First-principles data

At the DFT-PBEsol level, the (100) facet of Ga3Al2P3As2 in Imm2 (d_slab = 7.8 Å) shows an average distance from each atom to its closest neighbor of 2.357 angstrom, a film thickness t from the outermost nuclear positions of 6.498 angstrom and a smallest interatomic separation of 2.321 angstrom.
According to DFT-PBE, the (100) facet of PbMgO2 in P4/nmm (d_slab = 8.0 Å) has an average distance from each atom to its closest neighbor of 2.073 angstrom, a film thickness t from the outermost nuclear positions of 7.114 angstrom and a smallest interatomic separation of 1.867 angstrom.
According to DFT-PBEsol, the (111) facet of iron in Fm-3m (d_slab = 5.9 Å) has an average distance from each atom to its closest neighbor of 2.388 angstrom, a film thickness t from the outermost nuclear positions of 3.884 angstrom and a smallest interatomic separation of 2.388 angstrom.
At the PBE+D3(BJ) level, a free-standing 2D crystal of MoSSe in P-3m1 (1-layer-thick film) shows an average distance from each atom to its closest neighbor of 2.447 angstrom, a z_max − z_min of the atomic positions of 3.245 angstrom and a lattice constant a of 3.215 angstrom.
At the DFT (LDA) level, the (10-10) facet of WTiC2 in R-3m (d_slab = 5.2 Å) shows an average distance from each atom to its closest neighbor of 1.968 angstrom, a film thickness t from the outermost nuclear positions of 4.286 angstrom and a smallest interatomic separation of 1.910 angstrom.
At the DFT-PBEsol level, the (001) facet of γ-lithium aluminate (d_slab = 14.1 Å) shows an average distance from each atom to its closest neighbor of 1.779 angstrom, a film thickness t from the outermost nuclear positions of 12.74 angstrom and a smallest interatomic separation of 1.671 angstrom.
At the DFT-PBE level, the (110) surface of rock-salt TaC in Fm-3m (11.1 Å film) shows an average distance from each atom to its closest neighbor of 2.189 angstrom, a film thickness t from the outermost nuclear positions of 9.535 angstrom and a smallest interatomic separation of 2.103 angstrom.
At the DFT-PBEsol level, a free-standing 2D crystal of In3GaSe3S shows an average distance from each atom to its closest neighbor of 2.513 angstrom, a z_max − z_min of the atomic positions of 5.382 angstrom, a lattice constant a of 7.764 angstrom, a b of 13.47 angstrom, an avg. distance from Se to its 3 NNs of 2.589 angstrom and an avg. distance from S to its 3 NNs of 2.494 angstrom.
At the DFT-PBEsol level, the (11-20) facet of InAl2P2As in P3m1 (d_slab = 6.0 Å) shows an average distance from each atom to its closest neighbor of 2.400 angstrom, a film thickness t from the outermost nuclear positions of 4.897 angstrom and a smallest interatomic separation of 2.323 angstrom.
According to DFT-PBEsol, the (100) facet of Ti2Mo2CN in I-4m2 (d_slab = 6.3 Å) has an average distance from each atom to its closest neighbor of 2.003 angstrom, a film thickness t from the outermost nuclear positions of 4.587 angstrom and a smallest interatomic separation of 1.962 angstrom.
According to DFT-PBE, the (11-20) surface of ZrSiC2 in R3m (6.6 Å film) has an average distance from each atom to its closest neighbor of 1.934 angstrom, a film thickness t from the outermost nuclear positions of 5.343 angstrom and a smallest interatomic separation of 1.829 angstrom.
According to DFT-PBEsol, the (11-20) facet of GaBN2 in R3m (d_slab = 8.6 Å) has an average distance from each atom to its closest neighbor of 1.605 angstrom, a film thickness t from the outermost nuclear positions of 7.628 angstrom and a smallest interatomic separation of 1.466 angstrom.